Formula & Space group & System & Theory & Remark & Result \\
\hline
wurtzite aluminium nitride & P6_3mc & substitutional yttrium impurity at the aluminum site neighboring a substitutional zinc impurity at the aluminum site (YAl–ZnAl), charge +1, spin 1, about C1 symmetry, nucleus: Al with 4 N at 1.85 to 1.88 Å, 1.87 Å from the atom with the most spin & PBEsol on HSE06 geometries & the isotropic part lacks core polarization & a_iso(²⁷Al) -8.38 MHz; ²⁷Al anisotropic hyperfine constant b (A∥ = a + 2b) 0.24 MHz \\
amorphous In-Ga-Zn-O (In:Ga:Zn = 2:1:2) & - & Ga atom (bonded to 5 O; to 4 O without the defect; 3.36 Å from the defect) at interstitial H (charge -1; as H on metal; nearest metals Ga at 1.7 Å, In at 1.8 Å, Zn at 3.0 Å, In at 3.0 Å and Zn at 3.1 Å) & r2SCAN & such values missed their lab check; a learned potential made the glass; usually not the lowest form at this charge; includes a lasting rearrangement of the glass & C_Q (e²qQ/h) of ⁷¹Ga 13.0 MHz; quadrupolar asymmetry parameter ηQ 0.57 \\
the gas-phase protolysis SiH2F2 + H2 → SiH3F + HF & - & - & ωB97X-D3(BJ) & - & activation entropy ΔS‡ at 298 K and 1 bar for the singlet pathway from isolated reactants -112.6 J/(mol K); vibrational zero-point component of Δ‡H on the singlet PES referenced to the separated reactants 11.9 kJ mol⁻¹ \\
Zn at the interface of a Σ13 (510)[001] symmetric tilt bicrystal of fcc Cu & - & occupying Cu lattice sites, 1.02 solutes per nm² & r2SCAN & - & minimum Zn–Cu separation 2.58 Å; net atomic charge of the Zn solute from Bader analysis 0.33 e; extra boundary-normal displacement of the grains compared with the clean boundary (positive = expansion) 0.02 Å \\
tetragonal titanium aluminum nitride (TiAlN2) & I4_1/amd & interstitial beryllium (Be(i)), alloy with an ordered atomic arrangement & r2SCAN & not checked against measurements & E_sol(Be) vs. bulk Be 4.59 eV \\
monoclinic HfO2 & P21/c & Ti on Hf's site next to interstitial N, net spin 1 μB at charge -2 and 0 μB at charge -3, in a metastable form at charge -2 & DD-r²SCAN + one-dimensional multiphonon theory with HSE06 coupling & one charge is never the lowest (negative U); the same atoms are lower as another defect; the host also self-traps holes; from an extrapolated curve; other routes probably dominate; such values missed their lab check badly, and real capture can be far faster & direct multiphonon hole capture cross-section at 300 K, charge state -3 2.5e-18 cm² \\
otherwise clean InP(110) & - & reaction SiH3* → SiH2* + H* (decomposition of an adsorbed fragment; the group's H moves to a surface P atom that is three or more bonds from its site, and its Si atom bonds to a surface In atom that is two bonds from its site) at two bonded surface atoms (In-SiH3 and P-H), 1.47 nm² cell & rev-vdW-DF2//r²SCAN+rVV10 & not checked against measurements & energy of the products relative to the reactants 0.57 eV; ΔE_rxn, product at the best site found 0.30 eV \\
amorphous In-Ga oxide (In:Ga = 1:1) & - & O atom (bonded to 2 In and 2 Ga; 3.55 Å from the defect) at an O vacancy holding two H (charge 0; as two H on metals; the missing O was bonded to 2 In and 2 Ga; nearest metals Ga at 2.2 Å, Ga at 2.2 Å, In at 2.3 Å, In at 2.8 Å and In at 3.4 Å) & HSE06 on r²SCAN geometries & such values missed their lab check; a learned potential made the glass & ¹⁷O quadrupole coupling constant (C_Q) -3.24 MHz \\
wurtzite-structure AlN containing 16.7 at.% magnesium and 16.7 at.% zirconium relative to total cations & - & (0001) film, -2% biaxial strain, Al32Mg8Zr8N48 SQS cell, homogeneous polarization switching via the h-BN-like structure & r²SCAN+rVV10 & - & V/N_cation at the transition state 20.41 Å^3; c/a ratio at the saddle point 1.468; calculated bandgap (at the transition state) 1.1 eV \\
reaction of adsorbed Rh(CH2CHCH2)(CO)2 with adsorbed O to give adsorbed Rh(CH2CHCH)(CO)2 and adsorbed OH on Rh(111) pre-covered with 7.9 O atoms per nm² & - & 1.01 nm² surface supercell & rev-vdW-DF2 & this method missed its lab check on clean surfaces' barriers; the layer rearranges into a higher form than its reference, and a lower one may exist; the search may have missed a lower arrangement of the layer & ΔE‡ from the separately adsorbed reactants 1.66 eV; change in transition-state energy from the clean surface, with both energies relative to the gas 2.54 eV \\
orthorhombic platinum germanide (Pt3Ge2) & Cmcm & - & PBEsol & not checked against measurements; the lattice has imaginary phonons at 295 K in one or more functionals & total Fermi surface area, summed over both spins 23.6 Å⁻²; average Fermi velocity 7.09 ×10⁵ m/s; DOS at EF 0.369 states/(eV atom) \\
cubic platinum dialuminide & Fm-3m & P(i) migration, P replacing Pt at rest, the Pt atom kicked out, gas reference PH3 and H2 at 1 bar each, dilute, no compounds formed & r²SCAN+rVV10 + harmonic transition-state theory on rescaled r²SCAN geometries and vibrations & not checked against measurements; the lowest interstitial has a host atom off its site, which may take a high barrier to reach; in the undisturbed crystal it would dissolve less, bind to vacancies much more strongly and perhaps move faster; reaching this path from the most stable site may cost more; beyond the dilute limit, so only a formal value & common logarithm of the permeability coefficient in atoms per metre per second at 100 °C -4.1; common logarithm of the permeability coefficient in atoms per metre per second at 400 °C 8.3; common logarithm of the permeability coefficient in atoms per metre per second at 800 °C 14.2 \\
reaction Al(CH3)2Cl* → Al(CH3)Cl* + CH3* on the Al/Rh termination of RhAl(110) precovered by PF3 at 3.0 per nm² & - & 1.01 nm² surface supercell & RPBE//rev-vdW-DF2 & the reactant is unbound in this method, so this means little & activation energy from the adsorbed reactant 0.08 eV \\
*RuOF4 → *RuF4 + *O on Ru(0001) predosed with boron to 23.6 atoms nm⁻² & - & 1.02 nm² surface supercell & r²SCAN+rVV10//rev-vdW-DF2 & the same calculation in rev-vdW-DF2 missed its lab check on clean surfaces' barriers; it may split as it lands; the layer has a lower arrangement that the search missed; the surface itself rearranges; the layer rearranges into a higher form than its reference, and a lower one may exist; the search may have missed a lower arrangement of the layer; further bonds break past the saddle & activation energy from the adsorbed reactant 0.26 eV \\
individual Al atom on an uncovered MgO(100) substrate & - & - & r²SCAN+rVV10 & this method missed its lab check on barriers & lowest hopping diffusion barrier 0.468 eV \\
6-atom aluminum cluster adsorbed on the α-cristobalite SiO2(101) surface bearing 2.4 trimethylsiloxy and 2.4 OH groups per nm² & - & before reaction with the surface & rev-vdW-DF2 & the same calculation in r2SCAN+rVV10 missed its lab check; may include a change of the surface itself; an atom lies within the surface; rests on an intact structure that is metastable against reacting with the surface; the flat form isn't level & flat-lying to heaped or upright conversion energy -0.75 eV \\
amorphous ternary oxide containing gallium and zinc in a mole ratio of 5 to 1 & - & Ga atom (bonded to 4 O at 1.81 to 1.86 Å) (the higher in coupling of 2 such), no defects, quench #5 & HSE06 on r²SCAN geometries & such values missed their lab check; a learned potential made the glass & C_Q (e²qQ/h) of ⁷¹Ga 16.1 MHz \\
uncovered (10-10) surface of hexagonal wurtzite-type ZnO & - & ordered monolayer of the phosphonic acid C6H6F9O3P (R-PO(OH)2 → RPO3H* + H*, R = 1H,1H,2H,2H-perfluorohexyl, H* on a surface anion), surface density 1.99 molecules per nm², 1 in each cell & BEEF-vdW on rev-vdW-DF2 geometries & not checked against measurements & energy change per molecule on reaction of the gas with the uncoated surface (negative if energy is released) -3.29 eV \\
a 6-atom In cluster on monolayer 1T-HfS2 & - & unreacted with the surface & r²SCAN+rVV10 & this method missed its lab check; a larger cell may hold a lower, longer shape & flat-lying to heaped or upright conversion energy 0.39 eV \\
V_O–S complex near the a-SiO2/a-InGaZnO4 interface & - & 6.4 Å into the a-InGaZnO4 from interface 1 & r2SCAN & one site in one model; a nearby site is lower; a lower state of another sort isn't counted; a lower structure may be missing; not checked against measurements & Eb(S) at EF = EC of a-InGaZnO4 (vs. free S atom, Eb > 0 means bound) 4.15 eV \\
F_i in a melt-quenched a-InGaZnO4 model, dT/dt = -270 K/ps during the quench & - & site-averaged & HSE06 + transition-state theory with r²SCAN prefactors & a learned potential made the glass; not checked against measurements; a lower hop is often missed; one hop doesn't show how mobile it is & log10 of the F jump frequency per second via the lowest-barrier path, q = -1, at 100 °C 0.1; log10 of the F jump frequency per second via the lowest-barrier path, q = -1, at 250 °C 3.8; log10 of the F jump frequency per second via the lowest-barrier path, q = -1, at 400 °C 5.8 \\
cubic nickel monoaluminide & Pm-3m & W randomly substituted for Al, defect-to-lattice-site ratio 11.8:100, corresponding to 24% of the aluminum positions & LDA on PBEsol geometries & - & DOS at EF 0.57 states/(eV atom) \\
amorphous ternary oxide containing indium and zinc in a mole ratio of 1 to 5 & - & Zn atom (neighbours O at 1.93, 1.96 and 2.01 Å; H at 1.75 Å; nearest metal Zn at 2.85 Å; 1.75 Å from the defect) at an O vacancy holding one H (charge +1; as H on metal; the missing O was bonded to 2 In and 2 Zn; nearest metals Zn at 2.0 Å, Zn at 2.0 Å, In at 2.2 Å, In at 2.9 Å and Zn at 3.2 Å) & HSE06 on r²SCAN geometries & such values missed their lab check; a learned potential made the glass & nuclear quadrupole coupling constant C_Q of ⁶⁷Zn 7.6 MHz; quadrupolar asymmetry parameter ηQ 0.64 \\
gaseous W(CO)3(NH3) & - & name: amminetricarbonyltungsten & binary-encounter-Bethe (BEB) theory on G0W0 levels//ωB97X-D3(BJ) & not checked against measurements & total ionisation cross section σ_ion for 50 eV electrons 19.3 Å²; total ionisation cross section σ_ion for 70 eV electrons 20.5 Å²; total ionisation cross section σ_ion for 100 eV electrons 20.1 Å²; total ionisation cross section σ_ion for 200 eV electrons 16.4 Å²; total ionisation cross section σ_ion for 500 eV electrons 9.83 Å²; total ionisation cross section σ_ion for 1000 eV electrons 6.01 Å² \\